Calculations on orthorhombic Hf₃Co₄Ni₂Si₆ [F222, orthorhombic] with SevenNet-0 (machine-learned potential) yield a formation energy per atom of -0.8 eV atom⁻¹. With WC, we obtain for In2NSb [P3m1] (remark: doubtful) a density of states within about 0.2 eV of the Fermi energy of 0.282 states/eV per atom and a Fermi-surface average of vF of 7.672 10⁵ m/s. Calculations on monoclinic Pt₈GeSi₇ [Pm, monoclinic] ((010) plane strained biaxially by -2.25%) with revTPSS yield a density of states within about 0.4 eV of the Fermi energy of 0.241 states/eV per atom. With PBE, we obtain for hexagonal Ti₂PBr [P6̄m2, hexagonal] ((0001) plane strained biaxially by +2%) a strain perpendicular to the (0001) plane of -1.100 %.